First-principles data

- BaC4CaN4S4 in C2: hybrid DFT (HSE06) cell volume per atom 20.3 Å³/atom
- AgO$_{2}$ in Immm, orthorhombic: DFT (PBEsol) cell volume per atom 12.7 Å³/atom
- SnSH$_{2}$ in Cm, monoclinic: rVV10 (remark: doubtful) lattice parameter c 7.253 angstrom
- Rh$_{2}$NiCu$_{4}$ in I4/mmm, tetragonal, on the lattice of Rh2NiZn4: hybrid DFT (HSE06) magnetization M 0.33 μB per atom
- hexagonal beryllium nitride, -1.2% biaxial strain in the (0001) plane: hybrid DFT (HSE06) out-of-plane strain ε$_{⊥}$ for the (0001) orientation 0.405 %
- InGaAl2P4 in P-42m, +2.4% uniaxial strain along [001], other dimensions held: PET-OMAD-S (machine-learned potential) (remark: without LO-TO splitting) highest-frequency Γ mode without LO–TO splitting 400 cm⁻¹
- double perovskite MgLa$_{2}$GeO$_{6}$, +1% uniaxial strain along [11-20]: DFT (PBEsol) uniaxial normal stress (compression negative) 2.240 GPa
- La$_{2}$ZnGa$_{3}$Al$_{4}$ in P$\bar{4}$m2, tetragonal: DFT (r2SCAN) density of states N(E) averaged over approximately E$_{F}$ ± 0.2 eV 0.388 states/eV per atom
- HfRuIr$_{6}$ in P4/mmm, tetragonal: SCAN density of states N(E) averaged over approximately E$_{F}$ ± 0.2 eV 0.694 states/eV per atom
- Pd2PtAu in P4/mmm: DFT (PBEsol) cell volume per atom 15.2 Å³/atom
- Li$_{3}$Sc$_{3}$Ag$_{3}$Al$_{2}$Ga in Imm2, orthorhombic, +0.5% biaxial strain in the (001) plane: DFT (PBEsol) strain-induced change in total energy 0.288 meV atom⁻¹, average in-plane stress (σ$_{xx}$ + σ$_{yy}$)/2 (tensile > 0) 0.556 GPa
- Ca$_{3}$GaO in Pm$\bar{3}$m, cubic, -1.6% biaxial strain in the (001) plane: DFT (PBEsol) calculated band gap E$_{g}$ 0.00 eV
- ZrPdAuZn in F$\bar{4}$3m, cubic: MACE-MPA-0 (machine-learned potential) modulus of rigidity (Hill average) 14.77 GPa, Hill-averaged Young's modulus 42.61 GPa, Poisson's ratio (Hill) 0.442, longitudinal wave velocity of the polycrystalline aggregate 3.617 km s⁻¹, transverse acoustic velocity v$_{T}$ in polycrystalline form 1.164 km s⁻¹, elastic-constant Debye temperature T$_{D}$ 151.9 K
- YInOSe$_{2}$ in P4/nmm, tetragonal: DFT (PBEsol) formation energy per atom -1.80 eV/atom
- RuRh in P4/mmm: HSEsol density of states N(E) averaged over approximately E$_{F}$ ± 0.4 eV 0.798 states/eV per atom
- ZrZnAg$_{2}$ in I$\bar{4}$m2, tetragonal: optB88-vdW (remark: doubtful: it includes the strain energy of another functional's geometry) formation energy per atom -0.12 eV/atom
- TaNb$_{2}$HfN$_{4}$ in Pmm2, orthorhombic: DFT (PBEsol) formation energy per atom -1.36 eV/atom
- Hf2NbInC in P4/mmm: SG4 lowest zone-center optical phonon frequency (negative if imaginary) 120.5 cm⁻¹
- Y3Sc2Ga2N7 in R-3m: DFT (r2SCAN) formation energy per atom -1.42 eV/atom
- PtPbBiO6 in P312, +2.4% biaxial strain in the (0001) plane: DFT (r2SCAN) cell parameter a 5.578 angstrom, lattice parameter c 4.713 angstrom, density 9.250 g/cm3, mean distance to the closest neighbouring atom 2.063 angstrom, distance from oxygen to the closest atom in its first coordination shell 2.000 angstrom, distance from oxygen to the furthest atom in its first coordination sphere 2.166 angstrom
- Cd6S3Se2Te in P-4m2: Stillinger-Weber (force field) cell volume per atom 27.2 Å³/atom
- K$_{2}$NaAgF$_{6}$ in Fm$\bar{3}$m, cubic, on the lattice of K2NaCuF6: DFT (PBEsol) (remark: doubtful: a missing or small moment may come from starting with too little spin, or none) lowest zone-center optical phonon frequency (negative if imaginary) -89.17 cm⁻¹
- cubic perovskite strontium ferrate(IV), +3% biaxial strain in the (110) plane: SevenNet-0 (machine-learned potential) cell volume per atom 12.4 Å³/atom
- Ga$_{3}$Al$_{3}$TeSe$_{2}$S$_{3}$ in P31m, trigonal, -2% biaxial strain in the (0001) plane: HSE06+D3(BJ) calculated band gap E$_{g}$ 1.73 eV